Simulation summary

According to DFT-r2SCAN, Zn<sub>3</sub>PoO<sub>6</sub> [R3] has a magnetic moment of 0.00 μB per atom.